## epsilon-Cu15Si4
RPBE//rev-vdW-DF2 results
harmonic enthalpy of formation at 298 K: -0.066 eV/atom

## Pd5Al3 (Pbam)
RPBE//rev-vdW-DF2 results
remark: counts from a falsely ferromagnetic state of an element
harmonic enthalpy of formation at 298 K: -0.825 eV/atom

## W17O47 (P2/m)
r²SCAN+rVV10//rev-vdW-DF2 results
remark: not checked against measurements; its phonons are doubtful; open d shells are described poorly without a U
harmonic enthalpy of formation at 298 K (from solid W and O2 gas at 1 bar): -2.308 eV/atom

## Ti6O (P-31c)
RPBE//rev-vdW-DF2 results
remark: not checked against measurements
harmonic enthalpy of formation at 298 K (from solid Ti and O2 gas at 1 bar): -0.756 eV/atom

## Ir4Si5 (P21/m)
rev-vdW-DF2 results
harmonic enthalpy of formation at 298 K: -0.626 eV/atom

## Hf5Al3 (P63/mcm)
RPBE//rev-vdW-DF2 results
remark: has imaginary modes
harmonic enthalpy of formation at 298 K: -0.297 eV/atom

## Pt2B (P63/mmc)
RPBE//rev-vdW-DF2 results
remark: not checked against measurements
harmonic enthalpy of formation at 298 K: -0.198 eV/atom

## Hf3P (P42/n)
optB88-vdW//rev-vdW-DF2 results
remark: not checked against measurements
harmonic enthalpy of formation at 298 K (from solid Hf and black phosphorus): -0.778 eV/atom

## β1-PdZn
rev-vdW-DF2 results
remark: not checked against measurements; counts from a falsely ferromagnetic state of an element
harmonic enthalpy of formation at 298 K: -0.565 eV/atom

## D023 HfAl3
r²SCAN+rVV10//rev-vdW-DF2 results
harmonic enthalpy of formation at 298 K: -0.440 eV/atom

## A15 Nb3Al
rev-vdW-DF2 results
harmonic enthalpy of formation at 298 K: -0.173 eV/atom

## B13N2 (R-3m)
rev-vdW-DF2 results
remark: not checked against measurements; has imaginary modes; its phonons are doubtful
harmonic enthalpy of formation at 298 K (from α-boron and N2 gas at 1 bar): -0.225 eV/atom